DFT results

crystal & space group & case & method & computed band-gap energy [eV] & experiment \\
\hline
cubic KO$_3$Ta & Pm$\bar{3}$m, #221 & +2.4% biaxial strain in the (001) plane & PBE0@PBE & 4.45 & unstrained KO3Ta (perovskite, Pm-3m): band gap 3.5 eV (approximate) \\
hexagonal KSbZn & P$\bar{6}$m2, #187 & +4.5% biaxial strain in the (0001) plane & PBE0 & 1.44 & - \\
MgZnSe2 & R-3m & +3.38% shear strain between [11-20] and [0001] & PBEsol+U & 0.33 & - \\
cubic CuLi$_2$Pb & F$\bar{4}$3m, #216 & on the lattice of Li2CuSn & rVV10 & 0.00 & - \\